Simulation summary

CdHgS2 [Pna21], P substituting for S (site 2 of 2), 1 in 16 by MS0 (remark: doubtful: it includes the strain energy of another functional's geometry) -> substitution energy E_sub 1.94 eV
Sn3In3Se8 [R-3m, No. 166], Te at the Se position (next to 1 In and 3 Sn), 1 out of 16 by HSE06 -> density of states within about 0.4 eV of the Fermi energy 0.319 states/eV per atom
AlNb2C MAX phase [P63/mmc, No. 194], Fe at the Al position, dopant: Fe, 12.5% by r²SCAN -> density of states within about 0.4 eV of the Fermi energy 0.378 states/eV per atom, degree of spin polarisation around EF 0.45 %, maximum site-projected spin moment 3.229 Bohr magnetons
AgLa6Mg5 [Cmmm, No. 65], (1 0 0) facet, 8.2 Å thick film by HSE06 -> calculated band gap 0.00 eV
ordered Hg0.75Zn0.25Te [I-42m, No. 121], (1 0 0) facet, 16.0 Å thick film by HSE06 (remark: doubtful: it includes the strain energy of another functional's geometry) -> surface energy per unit area 0.36 J/m^2
In2Nb5 [C2/m, No. 12] by LDA -> density of states within about 0.2 eV of the Fermi energy 0.923 states/eV per atom
TiZrHfTe6 [Cm, No. 8] by r²SCAN+D3(BJ) -> density of states within about 0.2 eV of the Fermi energy 0.298 states/eV per atom
Al8Cu2Co3 [Cmmm, No. 65], Rh at the Co position (8-fold site), 1 out of 6 by PBEsol -> substitution energy E_sub -0.96 eV